- WPd7Pt4 in P-1: r2SCAN ρλ figure of merit along the worst transport axis 16.7 ×10⁻¹⁶ Ω m²
- SrPtZn2Ge in Imm2: r2SCAN R at λ = 450 nm 48 %, R at λ = 550 nm 51 %, R at λ = 633 nm 58 %, R at λ = 650 nm 60 %
- Fe5Zn in Cmmm: r2SCAN site-projected magnetic moment of Zn -0.10 Bohr magnetons
- TiNbPdCu in P4mm: r2SCAN Ti 3d projected DOS at the Fermi level (states/eV per Ti atom) 0.60, Nb 4d projected DOS at the Fermi level (states/eV per Nb atom) 1.00, Pd 4d projected DOS at the Fermi level (states/eV per Pd atom) 0.17, Cu 3d projected DOS at the Fermi level (states/eV per Cu atom) 0.11
- Au6Sn2Ge in C2/m, 119Sn Mössbauer spectrum: r2SCAN tin isomer shift referenced to SnO2 or CaSnO3 2.32 mm/s, ΔEQ(Sn) 1.07 mm/s, electric field gradient Vzz at Sn -12.7 ×10²¹ V/m², (Vxx − Vyy)/Vzz at the Sn site 0.32
- TiNbAl2 in P4/mmm: r2SCAN average QTAIM charge of Ti 1.01 e, average QTAIM charge of Nb -0.31 e, average QTAIM charge of Al -0.35 e
- C8H8N6NiS2 in P21/c: HSE06 calculated minimum direct band gap 4.19 eV
- ordered Hf0.5Zr0.5S3 in Pm: r2SCAN+rVV10 stiffness matrix element C46 0.8 GPa
- α-BaCaAlF7: r2SCAN hole eff. mass (a direction) 24 m_e
- Ga2O(PO4) in P-1: r2SCAN shear modulus 65.9 GPa, Young's modulus of elasticity 164 GPa, Poisson's ratio σ 0.25, density ρ 4.88 g/cm³, bulk modulus (K) 88.7 GPa, universal anisotropy index (5G_V/GR + KV/KR − 6) 1.8
- Ta2NbGa in P4/mmm: r2SCAN N(EF) with SOC 0.44 per eV per atom
- Sc4Ni3Au in R-3m: r2SCAN N(EF) with SOC 0.63 per eV per atom
- SrAgAl2Si in Imm2: r2SCAN stiffness matrix element C11 129 GPa, stiffness matrix element C12 32.2 GPa, stiffness matrix element C13 44.8 GPa, stiffness matrix element C22 121 GPa, stiffness matrix element C23 36.6 GPa, stiffness matrix element C33 149 GPa
- Mn6O7F5 in P1: r2SCAN+U separation of the two highest valence bands in the VBM spin channel 0.01 eV
- Ba3Sr2In4 in P-3m1: r2SCAN per-atom electron population of the occupied Ba(5p) states 5.9, centroid of the occupied Ba 5p PDOS (EF = 0) -14.02 eV, per-atom electron population of the occupied In(5s) states 1.6, centroid of the occupied In 5s PDOS (EF = 0) -4.97 eV, per-atom electron population of the occupied In(5p) states 2.8, centroid of the occupied In 5p PDOS (EF = 0) -0.99 eV
- BaPb2O2Te in P21/m: r2SCAN + spin-orbit coupling SOC-induced valence-band spin splitting 0.00 meV, spin-splitting coefficient αVB 0.00 eV Å, spin-splitting energy ΔE (CB) 0.00 meV, k-linear conduction-band spin-splitting coefficient 0.00 eV Å
- Ba2ZnSi2S7 in C2/c: r2SCAN+rVV10 stiffness matrix element C11 90.6 GPa, stiffness matrix element C12 25.1 GPa, stiffness matrix element C13 30.5 GPa, stiffness matrix element C22 70.6 GPa, stiffness matrix element C23 23.6 GPa, stiffness matrix element C33 83.2 GPa
- Tl3La2BiTe6 in C2/m: r2SCAN+rVV10 atomic volume 37 A^3/atom
- Ba6Sn2NF in Fm-3m: r2SCAN+rVV10 atomic volume 33 A^3/atom
- Tb4N2Se3 in C2/m: r2SCAN shifted to the HSE06 gap static index of refraction (electronic only) 2.50, ion-clamped dielectric constant 6.25, index of refraction at 589 nm 2.67, zero-frequency electronic birefringence Δn(0) 0.081, birefringence at a wavelength of 589 nm 0.121, threshold energy for direct absorption of 1 per micrometer 2.90 eV
- NiIr3Ge4 in Pm: r2SCAN absorptive part of the interband relative permittivity at 3 eV 15, absorptive part of the interband relative permittivity at 5 eV 12
- Cs2Bi(CO3)2 in C2/m: r2SCAN magnitude of the Bi spin magnetic moment with spin-orbit coupling 0.17 Bohr magnetons
- RbUPuO6 in C2/m: r2SCAN+U per-atom electron population of the occupied Pu(6d) states 1.5, barycentre of the filled part of the Pu 6d band referenced to the valence band edge Ev -3.39 eV, per-atom electron population of the occupied Pu(5f) states 4.6, barycentre of the filled part of the Pu 5f band referenced to the valence band edge Ev -1.81 eV, per-atom electron population of the occupied O(2p) states 4.6, barycentre of the filled part of the O 2p band referenced to the valence band edge Ev -2.45 eV
- Ca2TaWO6 in R3: r2SCAN+U site-averaged W spin moment (incl. induced contributions) 3 Bohr magnetons